First-principles data

Within Vashishta (force field), moganite (silicon dioxide) (ε_[001] = +1%, uniaxial) is found to have an energy relative to the unstrained cell of 0.229 meV/atom and a uniaxial stress, positive in tension of 0.553 GPa.
Within PET-OMat-S (machine-learned potential), In5Sn (C2/m, #12) (under biaxial strain of -0.75% in the (010) plane) (remark: doubtful: it relaxed to a cell whose proportions differ from the given one's by over 8%) is found to have an energy relative to the unstrained cell of 0.566 meV/atom and a mean in-plane stress, positive in tension of -0.438 GPa.
Within GFN1-xTB (tight binding), Al4SbAs3 (P-43m, #215) (under biaxial strain of +1.5% in the (001) plane) is found to have an energy relative to the unstrained cell of 2.130 meV/atom and a mean in-plane stress, positive in tension of 0.972 GPa.
TaNbN (Cm, #8) ((001) biaxial strain, ε∥ = +4.5%, ε⊥ = 0) was studied in PET-OMAD-S (machine-learned potential), where its energy relative to the unstrained cell equals 81.09 meV/atom and its mean in-plane stress, positive in tension equals 20.00 GPa.
Cu2ZnSnSSe3 (Cm) (+3% biaxial strain in the (001) plane) was studied in PBE+D3, where its energy relative to the unstrained cell equals 7.855 meV/atom and its mean in-plane stress, positive in tension equals 1.946 GPa.
Within PBE, ScIn2N3 (Cmc21, #36) ([001] axis strained by +1%, remaining dimensions unchanged) is found to have an energy relative to the unstrained cell of 0.659 meV/atom and a uniaxial stress, positive in tension of 1.796 GPa.
Within r2SCAN, ZnI2O6 (P21) (+1.5% biaxial strain in the (001) plane) is found to have an energy relative to the unstrained cell of 0.898 meV/atom and a mean in-plane stress, positive in tension of 0.919 GPa.
In3Ga2Sb5 (Cm, #8) (ε_[100] = -2.4%, uniaxial) was studied in PET-MAD-S 1.6+D3(BJ) (machine-learned potential), where its energy relative to the unstrained cell equals 4.263 meV/atom and its uniaxial stress, positive in tension equals -1.781 GPa.
MgO (Fm-3m) (-1.2% biaxial strain in the (001) plane) was studied in PBE, where its energy relative to the unstrained cell equals 2.936 meV/atom and its mean in-plane stress, positive in tension equals -3.962 GPa.
Within MEAM (force field), MnFe2 (C2/m, #12) (ε_[100] = -0.75%, uniaxial) (remark: doubtful) is found to have an energy relative to the unstrained cell of 0.253 meV/atom and a uniaxial stress, positive in tension of -0.928 GPa.
Within PBE, cubic potassium fluorosilicate (ε_[001] = -1.6%, uniaxial) is found to have an energy relative to the unstrained cell of 0.497 meV/atom and a uniaxial stress, positive in tension of -0.374 GPa.
Within CHGNet 0.3.0 (machine-learned potential), VTa2NbO8 (Cmmm) (-1% biaxial strain in the (010) plane) is found to have an energy relative to the unstrained cell of 2.808 meV/atom and a mean in-plane stress, positive in tension of -3.866 GPa.
A 2D form of Mo2SeTe3 (uniaxial Δa/a0 = -1%, with a the shortest lattice vector) was studied in PET-OMAD-S (machine-learned potential), where its energy relative to the unstrained cell equals 0.890 meV/atom and its uniaxial stress, positive in tension equals -0.876 N/m.
Within PET-OMat-S+D3(BJ) (machine-learned potential), Mo4SSe3Te4 (P3m1, #156) (under biaxial strain of -0.8% in the (0001) plane) is found to have an energy relative to the unstrained cell of 1.660 meV/atom and a mean in-plane stress, positive in tension of -1.582 GPa.
Within PET-OMat-S (machine-learned potential), cuprite-type silver(I) oxide (under biaxial strain of -0.5% in the (001) plane) is found to have an energy relative to the unstrained cell of -0.011 meV/atom and a mean in-plane stress, positive in tension of 0.046 GPa.
Within PBE, Ge2STe (Pm, #6) ((100) biaxial strain, ε∥ = +1.6%, ε⊥ = 0) (remark: doubtful) is found to have an energy relative to the unstrained cell of 1.977 meV/atom.